We ran r2SCAN meta-GGA on the (001) face of Ca2NiSi (Amm2) and found that its surface energy is 0.6 J/m2.